Calculated properties

crystal  space group  system  method  remark  result
interstitial Ru in a-SiCN:H with 39 at.% H  -  average of the lowest-energy sites of the cells  DD-PBE0 on r2SCAN geometries  not checked against measurements; the glass is a bond-switching model; charge or spin leaves the guest in some cells; an electronic state is unsure; inside a band  (+3/+2) level relative to the valence band maximum -0.32 eV
amorphous SiO₂ surface with an OH density of 4.1 nm⁻²  -  reaction O-[C3H9Si]* + AlEt3 → O-AlEt2* + [C3H9Si]Et (AlEt3 = triethylaluminium) at a full inhibitor layer of (dimethylamino)trimethylsilane (bound by SiMe3(NMe2) + H* → SiC3H9* + C2H7N; 2.8 per nm²), less one molecule per cell,, surface cell area 1.45 nm²  HSE06-D3(BJ)//r2SCAN+rVV10  not checked against measurements; one patch of a glass that a learned potential made; the slab has a lower form  apparent activation energy relative to the separated reactants 1.32 eV; E_a from the adsorbed state 2.39 eV; ΔE_r for forming the adsorbed products from the non-interacting reactants -1.38 eV; ΔE_rxn (separated reactants → separated products) -1.03 eV
LaRu4P12  Im-3  r2SCAN structure  r2SCAN+SOC  -  average carrier speed at the Fermi level 2.50 ×10⁵ m/s
gaseous LuS  -  name: lutetium monosulfide  ωB97M-V//ωB97X-D3(BJ)  -  cation energy change on optimisation from the neutral molecule's geometry -0.02 eV; E(anion, optimized) − E(anion, neutral geometry) -0.08 eV
aluminum arsenide  -  substitutional phosphorus on the aluminum site, q = +2  GGA-PBEsol  -  d_P–As (4 nearest As) 2.39 Å; longitudinal force constant Φ_L(P–As) for the 4 As atoms nearest to P 4.9 eV/Å²
monoclinic HZO  #7  substitutional carbon on the oxygen site paired with a hydrogen interstitial, polar orthorhombic phase, Hf and Zr in alternate (001) planes, charge -3, at a 4-fold site of O, C1 symmetry, local vibrational mode: the highest of 4  r2SCAN meta-GGA  the structure may be metastable in r2SCAN  H→D isotope shift of the defect's harmonic vibrational frequency -431.7 1/cm; harmonic H/D frequency ratio with the defect's H replaced by D 1.398
gaseous SeCl(NHMe)  -  name: chloro(methylamido)selenium  binary-encounter-Bethe (BEB) theory on Hartree-Fock orbitals with an ωB97M-V threshold  not checked against measurements  total electron impact ionisation cross-section at 70 eV 12.1 Å²; total electron impact ionisation cross-section at 100 eV 11.6 Å²; total electron impact ionisation cross-section at 200 eV 9.00 Å²; total electron impact ionisation cross-section at 500 eV 5.18 Å²; total electron impact ionisation cross-section at 1000 eV 3.11 Å²
alpha-alumina  #167  substitutional cobalt on the aluminum site, RTA at 300 K, q = -1, S = 3/2, n_def = 1×10²⁰ cm⁻³, without phonon–carrier scattering  r2SCAN + T-matrix and Boltzmann transport  this method missed its lab check on dopants that give free carriers; the defect's scattering is probably a little low; leaves out scattering by the defect's spin or reorientation  phonon frequency f_50 at 50% of the accumulated κ_ph 4.2 THz; phonon MFP at 50% thermal conductivity accumulation 53 nm
cubic AuGa₂ intermetallic  #225  -  LAK  not checked against measurements  ρ₀ × λ, isotropic constant electron mean free path 10.9 ×10⁻¹⁶ Ω m²
As2Se3  C2/m  interstitial Ti  r2SCAN+rVV10  the spin is unsure; a lower state may be missing  no. of unpaired electrons for defect charge -2 0.0
aqueous scission of the germanium–oxygen bond in Ge(OH)₃-OGeH₃ (a molecular model for GeO₂) by HF in the presence of H₃O⁺  -  associative reaction path, 1 M etchant as a preformed complex, 3 added explicit waters  ωB97M-V/C-PCM//B3LYP-D4  this method missed its lab check; the change with temperature is unreliable  log10 of the pseudo-first-order Eyring rate constant per bond in s⁻¹ at 80 °C and 1 mol/L preassociated etchant 4.6
amorphous In-Ga-Zn oxide (In:Ga:Zn = 2:2:1)  -  Ga atom (bonded to 5 O; to 4 O without the defect; 3.60 Å from the defect) at interstitial H (charge +1; as a hydroxyl; nearest metals Ga at 2.4 Å, In at 2.6 Å, In at 2.7 Å, In at 3.0 Å and Ga at 3.3 Å)  r2SCAN meta-GGA  such values missed their lab check; a learned potential made the glass; includes a lasting rearrangement of the glass; the sign means little, as η is near 1  ⁷¹Ga NMR quadrupolar coupling parameter C_Q -22.9 MHz; η (EFG) 0.95
InGaZnO₄ with an amorphous structure  -  O atom (bonded to 2 Ga and 1 Zn at 1.81 to 2.08 Å), pristine, quenched model 5  LAK on r2SCAN geometries  such values missed their lab check; a learned potential made the glass  ¹⁷O quadrupole coupling constant (C_Q) 3.17 MHz
4H-silicon carbide  -  substitutional beryllium on the silicon site, lowest formation energy configuration for each q  HSE06 hybrid DFT  not checked against measurements  shift of the defect formation energy on -1.5% hydrostatic volume change, q = -2, Fermi level pinned at the valence band maximum -14 meV; shift of the defect formation energy on +1.5% hydrostatic volume change, q = -2, Fermi level pinned at the valence band maximum 8 meV; strain-induced shift in formation energy under -2% in-plane biaxial strain on (001), q = -2, E_F = E_VBM -212 meV; strain-induced shift in formation energy under +2% in-plane biaxial strain on (001), q = -2, E_F = E_VBM -188 meV; strain-induced shift in formation energy for the lowest-energy defect orientation, uniaxial stress along [100], -1% strain, q = -2, E_F = E_VBM -143 meV; strain-induced shift in formation energy for the lowest-energy defect orientation, uniaxial stress along [100], +1% strain, q = -2, E_F = E_VBM -71 meV
cubic nickel monoaluminide  #221  substitutional germanium on the nickel site  PBEsol + defect scattering theory  not checked against measurements  residual resistivity per atomic percent in the dilute limit 4.26 μΩ cm per at.%
cleavage of hydrogen from surface-bound CH₃CH₂C, with CH₃CHC and H both staying adsorbed, on Mo₃Si(110) terminated by silicon  -  -  RPBE//rev-vdW-DF2  not checked against measurements  energy of reaction with all species adsorbed separately 0.40 eV